We ran r²SCAN+rVV10 on rev-vdW-DF2 geometries on an ordered monolayer of the sulfonic acid C4H10O3S (R-SO3H → RSO3* + H*, R = butyl, H* on a surface anion) on bare AlN(10-10) (remark: not checked against measurements; a small difference, which magnifies errors) and found that its reaction energy per added molecule (on going from 2.59 to 3.24 per nm², negative if favourable) is -5.9 eV and its reaction energy per added molecule (on going from 3.24 to 4.32 per nm², negative if favourable) is -2.8 eV.

When an ordered monolayer of the phosphonic acid C11H23O3P (R-PO(OH)2 → RPO3H* + ½ H2, R = undec-10-enyl) on bare NiAl(110) is calculated with rev-vdW-DF2 (remark: not checked against measurements; a small difference, which magnifies errors), the reaction energy per added molecule (on going from 3.46 to 4.33 per nm², negative if favourable) is -3.6 eV.

When an ordered monolayer of the alcohol C8H18O (R-OH → RO* + H*, R = octyl, H* on a surface anion) on bare tetragonal SrTiO3(001), SrO-ended is calculated with optB88-vdW on rev-vdW-DF2 geometries (remark: not checked against measurements; a small difference, which magnifies errors), the reaction energy per added molecule (on going from 3.30 to 4.95 per nm², negative if favourable) is -2.1 eV.

When an ordered monolayer of the silanetriol C11H27NO3Si (O-H* + R-Si(OH)3 → O-Si(OH)2R* + H2O, R = 11-aminoundecyl) on 4H-SiC(0001), with one OH on each top Si atom is calculated with r²SCAN+rVV10 on rev-vdW-DF2 geometries (remark: not checked against measurements; on the hexagonally stacked one of this polytype's two terraces; the silanes aren't cross-linked; a small difference, which magnifies errors), the reaction energy per added molecule (on going from 3.49 to 4.07 per nm², negative if favourable) is -1.8 eV and the reaction energy per added molecule (on going from 4.07 to 4.88 per nm², negative if favourable) is 1.8 eV.

We ran BEEF-vdW on rev-vdW-DF2 geometries on an ordered monolayer of the sulfonic acid C6H6O3S (R-SO3H → RSO3* + H*, R = phenyl, H* on a surface anion) on clean (001) surface of monoclinic ZrO2 (remark: not checked against measurements; the surface may rebuild to a lower form; a small difference, which magnifies errors; at one density or more, includes a rearrangement of the surface) and found that its reaction energy per added molecule (on going from 2.48 to 3.73 per nm², negative if favourable) is -1.7 eV.

We ran rev-vdW-DF2 on an ordered monolayer of the thiol C11H25NS (R-SH → RS* + H*, R = 11-aminoundecyl, H* on a surface anion) on clean (001) surface of monoclinic WO3 (remark: not checked against measurements; a small difference, which magnifies errors; at one density or more, protons moved, so the layer isn't quite the equation's product) and found that its reaction energy per added molecule (on going from 1.84 to 3.69 per nm², negative if favourable) is -1.9 eV.

When an ordered monolayer of the thiol C10H5F17S (R-SH → RS* + H*, R = 1H,1H,2H,2H-perfluorodecyl, H* on a surface anion) on bare rutile TiO2(110) is calculated with rev-vdW-DF2 (remark: not checked against measurements; sensitive to the slab's thickness; a small difference, which magnifies errors), the reaction energy per added molecule (on going from 2.09 to 2.61 per nm², negative if favourable) is -1.1 eV.

We ran optB88-vdW on rev-vdW-DF2 geometries on an ordered monolayer of the thiol C12H26S (R-SH → RS* + ½ H2, R = dodecyl) on bare WC(0001), ending in W (remark: not checked against measurements; a small difference, which magnifies errors) and found that its reaction energy per added molecule (on going from 3.90 to 4.55 per nm², negative if favourable) is -3.6 eV and its reaction energy per added molecule (on going from 4.55 to 5.47 per nm², negative if favourable) is -2.0 eV.

When an ordered monolayer of the carboxylic acid C13H23F3O2 (R-COOH → RCOO* + ½ H2, R = 12,12,12-trifluorododecyl) on bare Ta(110) surface is calculated with rev-vdW-DF2 (remark: not checked against measurements; a small difference, which magnifies errors; at one density or more, a carboxylate has bent over, and binds through its carbon too), the reaction energy per added molecule (on going from 3.26 to 3.72 per nm², negative if favourable) is -2.9 eV and the reaction energy per added molecule (on going from 3.72 to 4.35 per nm², negative if favourable) is -3.2 eV.

We ran rev-vdW-DF2 on an ordered monolayer of the carboxylic acid C7HF5O2 (R-COOH → RCOO* + H*, R = pentafluorophenyl, H* on a surface anion) on clean (-111) surface of monoclinic HfO2 (remark: not checked against measurements; a small difference, which magnifies errors) and found that its reaction energy per added molecule (on going from 2.29 to 3.44 per nm², negative if favourable) is -2.6 eV.

When an ordered monolayer of the alkene C12H7F17 (Si-H* + R-CH=CH2 → Si-CH2CH2R*, R = 1H,1H,2H,2H-perfluorodecyl) on H-capped Si(110) (every first-layer Si bearing a single H) is calculated with BEEF-vdW on rev-vdW-DF2 geometries (remark: not checked against measurements; a small difference, which magnifies errors), the reaction energy per added molecule (on going from 2.39 to 3.19 per nm², negative if favourable) is -2.1 eV.

When an ordered monolayer of the carboxylic acid C11H5F17O2 (R-COOH → RCOO* + ½ H2, R = 1H,1H,2H,2H-perfluorodecyl) on bare Pd(111) is calculated with BEEF-vdW on rev-vdW-DF2 geometries (remark: not checked against measurements; r2SCAN+rVV10's magnetism here may be an artefact; a small difference, which magnifies errors), the reaction energy per added molecule (on going from 3.05 to 3.81 per nm², negative if favourable) is -0.2 eV.

We ran rev-vdW-DF2 on an ordered monolayer of the sulfonic acid C12H26O3S (R-SO3H → RSO3* + ½ H2, R = dodecyl) on bare Pt(111) surface (remark: not checked against measurements; a small difference, which magnifies errors; at one density or more, includes a rearrangement of the surface) and found that its reaction energy per added molecule (on going from 3.75 to 4.28 per nm², negative if favourable) is -0.8 eV and its reaction energy per added molecule (on going from 4.28 to 5.00 per nm², negative if favourable) is -1.1 eV.

When an ordered monolayer of the alcohol C18H38O (R-OH → RO* + ½ H2, R = octadecyl) on bare Al(111) surface is calculated with rev-vdW-DF2 (remark: not checked against measurements; a thicker slab binds a little more weakly; a small difference, which magnifies errors), the reaction energy per added molecule (on going from 3.63 to 4.15 per nm², negative if favourable) is -2.7 eV and the reaction energy per added molecule (on going from 4.15 to 4.84 per nm², negative if favourable) is -2.0 eV.

When an ordered monolayer of the phosphonic acid C8H19O3P (R-PO(OH)2 → RPO3H* + ½ H2, R = octyl) on bare Nb(110) surface is calculated with r²SCAN+rVV10 on rev-vdW-DF2 geometries (remark: not checked against measurements; a small difference, which magnifies errors), the reaction energy per added molecule (on going from 3.72 to 4.34 per nm², negative if favourable) is -3.8 eV and the reaction energy per added molecule (on going from 4.34 to 5.21 per nm², negative if favourable) is -3.2 eV.

We ran r²SCAN+rVV10 on rev-vdW-DF2 geometries on an ordered monolayer of the thiol C11H22S (R-SH → RS* + ½ H2, R = undec-10-enyl) on clean TiN(100) (remark: not checked against measurements; a small difference, which magnifies errors) and found that its reaction energy per added molecule (on going from 3.20 to 3.74 per nm², negative if favourable) is -2.1 eV and its reaction energy per added molecule (on going from 3.74 to 4.48 per nm², negative if favourable) is -2.0 eV.

When an ordered monolayer of the thiol C6H6S (R-SH → RS* + H*, R = phenyl, H* on a surface anion) on clean RuO2(110) is calculated with optB88-vdW on rev-vdW-DF2 geometries (remark: not checked against measurements; r2SCAN+rVV10's magnetism here may be an artefact; a small difference, which magnifies errors; at one density or more, without spin, though the layer may be magnetic), the reaction energy per added molecule (on going from 2.55 to 3.40 per nm², negative if favourable) is -1.5 eV and the reaction energy per added molecule (on going from 3.40 to 5.10 per nm², negative if favourable) is -1.5 eV.

When an ordered monolayer of the carboxylic acid C19H38O2 (R-COOH → RCOO* + ½ H2, R = octadecyl) on bare (0001) surface of θ-TaN ending in an Ta layer is calculated with BEEF-vdW on rev-vdW-DF2 geometries (remark: not checked against measurements; the uncoated surface has a lower, rebuilt form; a small difference, which magnifies errors; at one density or more, a carboxylate has bent over, and binds through its carbon too; at one density or more, a packing with broken molecules is lower, so the layer may not last), the reaction energy per added molecule (on going from 3.84 to 4.48 per nm², negative if favourable) is -2.2 eV.

When an ordered monolayer of the thiol C4H10S (R-SH → RS* + ½ H2, R = butyl) on tetragonal W2N of β-Mo2N type, bare (001) surface is calculated with optB88-vdW on rev-vdW-DF2 geometries (remark: not checked against measurements; the uncoated surface has a lower, rebuilt form; a small difference, which magnifies errors), the reaction energy per added molecule (on going from 3.64 to 5.46 per nm², negative if favourable) is -2.7 eV.

We ran r²SCAN+rVV10 on rev-vdW-DF2 geometries on an ordered monolayer of the alcohol C8H18O (R-OH → RO* + ½ H2, R = octyl) on bare Ni(111) (remark: not checked against measurements; a small difference, which magnifies errors) and found that its reaction energy per added molecule (on going from 3.85 to 4.81 per nm², negative if favourable) is -1.5 eV and its reaction energy per added molecule (on going from 4.81 to 5.50 per nm², negative if favourable) is -0.4 eV.

When an ordered monolayer of the thiol C7H8S (R-SH → RS* + ½ H2, R = benzyl) on bare Ag(111) surface is calculated with BEEF-vdW on rev-vdW-DF2 geometries (remark: not checked against measurements; without the metal adatoms that real thiolates bind; a small difference, which magnifies errors), the reaction energy per added molecule (on going from 3.47 to 3.97 per nm², negative if favourable) is -2.1 eV and the reaction energy per added molecule (on going from 3.97 to 4.63 per nm², negative if favourable) is -0.6 eV.

We ran optB88-vdW on rev-vdW-DF2 geometries on an ordered monolayer of the phosphonic acid C18H39O3P (R-PO(OH)2 → RPO3H* + H*, R = octadecyl, H* on a surface anion) on unpassivated (110) face of rutile-structured GeO2 (remark: not checked against measurements; sensitive to the slab's thickness; a small difference, which magnifies errors; at one density or more, protons moved, so the layer isn't quite the equation's product) and found that its reaction energy per added molecule (on going from 2.80 to 3.74 per nm², negative if favourable) is -3.9 eV.

When an ordered monolayer of the phosphonic acid C6H7O3P (R-PO(OH)2 → RPO3* + H2, R = phenyl) on bare Ir(111) surface is calculated with BEEF-vdW on rev-vdW-DF2 geometries (remark: not checked against measurements; a thicker slab probably binds a little more strongly; a small difference, which magnifies errors), the reaction energy per added molecule (on going from 3.93 to 4.49 per nm², negative if favourable) is 0.0 eV and the reaction energy per added molecule (on going from 4.49 to 5.24 per nm², negative if favourable) is 0.2 eV.

When an ordered monolayer of the phosphonic acid C12H27O3P (R-PO(OH)2 → RPO3H* + ½ H2, R = dodecyl) on bare Rh(111) surface is calculated with optB88-vdW on rev-vdW-DF2 geometries (remark: not checked against measurements; a small difference, which magnifies errors), the reaction energy per added molecule (on going from 4.02 to 4.60 per nm², negative if favourable) is -3.2 eV.

When an ordered monolayer of the phosphonic acid C2H7O3P (R-PO(OH)2 → RPO3H* + ½ H2, R = ethyl) on bare Cu(100) surface is calculated with r²SCAN+rVV10 on rev-vdW-DF2 geometries (remark: not checked against measurements; a small difference, which magnifies errors), the reaction energy per added molecule (on going from 3.94 to 4.51 per nm², negative if favourable) is -2.8 eV.

When an ordered monolayer of the alcohol C8H18O (R-OH → RO* + ½ H2, R = octyl) on clean RuAl(110) is calculated with r²SCAN+rVV10 on rev-vdW-DF2 geometries (remark: not checked against measurements; r2SCAN+rVV10's magnetism here may be an artefact; a small difference, which magnifies errors), the reaction energy per added molecule (on going from 3.19 to 3.99 per nm², negative if favourable) is -1.9 eV and the reaction energy per added molecule (on going from 3.99 to 5.32 per nm², negative if favourable) is -1.6 eV.

When an ordered monolayer of the amine C10H6F17N (R-NH2 → RNH2*, R = 1H,1H,2H,2H-perfluorodecyl) on clean β-Ga2O3 (010) surface is calculated with r²SCAN+rVV10 on rev-vdW-DF2 geometries (remark: not checked against measurements; the uncoated surface has a lower, rebuilt form; a small difference, which magnifies errors), the reaction energy per added molecule (on going from 1.46 to 2.91 per nm², negative if favourable) is -2.4 eV.

When an ordered monolayer of the sulfonic acid C4H10O3S (R-SO3H → RSO3* + ½ H2, R = butyl) on bare Au(111) surface is calculated with optB88-vdW on rev-vdW-DF2 geometries (remark: not checked against measurements; without the herringbone reconstruction; a small difference, which magnifies errors), the reaction energy per added molecule (on going from 3.43 to 3.92 per nm², negative if favourable) is -1.1 eV and the reaction energy per added molecule (on going from 3.92 to 4.58 per nm², negative if favourable) is -0.8 eV.

When an ordered monolayer of the carboxylic acid C11H5F17O2 (R-COOH → RCOO* + H*, R = 1H,1H,2H,2H-perfluorodecyl, H* on a surface anion) on clean GaN(10-10) is calculated with optB88-vdW on rev-vdW-DF2 geometries (remark: not checked against measurements; a small difference, which magnifies errors), the reaction energy per added molecule (on going from 2.03 to 2.43 per nm², negative if favourable) is -4.6 eV and the reaction energy per added molecule (on going from 2.43 to 3.04 per nm², negative if favourable) is -5.5 eV.

When an ordered monolayer of the carboxylic acid C9H18O2 (R-COOH → RCOO* + ½ H2, R = octyl) on bare Ti(0001) surface is calculated with r²SCAN+rVV10 on rev-vdW-DF2 geometries (remark: not checked against measurements; r2SCAN+rVV10's magnetism here may be an artefact; a small difference, which magnifies errors; at one density or more, a carboxylate has bent over, and binds through its carbon too; at one density or more, without spin, though the layer may be magnetic), the reaction energy per added molecule (on going from 3.85 to 4.49 per nm², negative if favourable) is -6.0 eV and the reaction energy per added molecule (on going from 4.49 to 5.39 per nm², negative if favourable) is -3.7 eV.

We ran optB88-vdW on rev-vdW-DF2 geometries on an ordered monolayer of the phosphonic acid C8H19O3P (R-PO(OH)2 → RPO3H* + ½ H2, R = octyl) on clean TiC(100) (remark: not checked against measurements; a small difference, which magnifies errors) and found that its reaction energy per added molecule (on going from 3.06 to 3.57 per nm², negative if favourable) is -3.8 eV and its reaction energy per added molecule (on going from 3.57 to 4.29 per nm², negative if favourable) is -2.7 eV.

When an ordered monolayer of the amine C6H7N (R-NH2 → RNH2*, R = phenyl) on bare Ru(0001) surface is calculated with optB88-vdW on rev-vdW-DF2 geometries (remark: not checked against measurements; a small difference, which magnifies errors; at one density or more, not every molecule is bonded to the surface), the reaction energy per added molecule (on going from 3.97 to 4.54 per nm², negative if favourable) is -0.5 eV.